{"formula": "NiB", "sg": "Cmcm", "xc": "r2SCAN", "weighted surface energy of the Wulff shape [J m⁻²]": 1.81, "percentage area of the main crystallographic form in the equilibrium habit [%]": 57, "flatness of the Wulff polyhedron": 1.08, "crystal elongation from the Wulff construction": 1.12, "equilibrium crystal shape (ECS) sphericity Ψ": 0.92, "nanoparticle formation energy (size 5 nm) [eV per atom]": -0.128}
{"formula": "Sc8ZrN6", "sg": "R-3", "xc": "LDA", "weighted surface energy of the Wulff shape [J m⁻²]": 1.57, "flatness of the Wulff polyhedron": 1.229, "crystal elongation from the Wulff construction": 1, "nanoparticle formation energy (size 5 nm) [eV per atom]": -1.691}
{"formula": "orthorhombic Al1 Hf1 Pt1", "sg": "Pnma, #62", "xc": "r2SCAN", "weighted surface energy of the Wulff shape [J m⁻²]": 1.887, "percentage area of the main crystallographic form in the equilibrium habit [%]": 33, "flatness of the Wulff polyhedron": 1.06, "crystal elongation from the Wulff construction": 1.02, "equilibrium crystal shape (ECS) sphericity Ψ": 0.95, "nanoparticle formation energy (size 5 nm) [eV per atom]": -0.837}
{"formula": "cubic Mg1 Nb1 Pt2", "sg": "Fm-3m, #225", "xc": "r2SCAN", "weighted surface energy of the Wulff shape [J m⁻²]": 1.34, "flatness of the Wulff polyhedron": 1, "crystal elongation from the Wulff construction": 1, "equilibrium crystal shape (ECS) sphericity Ψ": 0.93, "nanoparticle formation energy (size 5 nm) [eV per atom]": -0.461}
{"formula": "cubic Ca1 Pt1 Sb1", "sg": "F-43m, #216", "xc": "r2SCAN+rVV10", "weighted surface energy of the Wulff shape [J m⁻²]": 0.853, "flatness of the Wulff polyhedron": 1, "crystal elongation from the Wulff construction": 1, "equilibrium crystal shape (ECS) sphericity Ψ": 0.93, "nanoparticle formation energy (size 5 nm) [eV per atom]": -0.772}
{"formula": "monoclinic Ge1 S4 Sc6", "sg": "C2/m, #12", "xc": "r2SCAN", "weighted surface energy of the Wulff shape [J m⁻²]": 0.747, "percentage area of the main crystallographic form in the equilibrium habit [%]": 65, "flatness of the Wulff polyhedron": 1.04, "crystal elongation from the Wulff construction": 1.02, "equilibrium crystal shape (ECS) sphericity Ψ": 0.81, "nanoparticle formation energy (size 5 nm) [eV per atom]": -1.585}
{"formula": "Ba3CoO5", "sg": "Pnma", "xc": "r2SCAN", "weighted surface energy of the Wulff shape [J m⁻²]": 0.58, "percentage area of the main crystallographic form in the equilibrium habit [%]": 37, "flatness of the Wulff polyhedron": 1.08, "crystal elongation from the Wulff construction": 1.074, "equilibrium crystal shape (ECS) sphericity Ψ": 0.92, "nanoparticle formation energy (size 5 nm) [eV per atom]": -2.311}
{"formula": "trigonal Al1 Bi1 O6 Te1", "sg": "P312, #149", "xc": "PBEsol", "weighted surface energy of the Wulff shape [J m⁻²]": 0.97, "percentage area of the main crystallographic form in the equilibrium habit [%]": 34, "flatness of the Wulff polyhedron": 1.23, "crystal elongation from the Wulff construction": 1, "equilibrium crystal shape (ECS) sphericity Ψ": 0.941, "nanoparticle formation energy (size 5 nm) [eV per atom]": -1.648}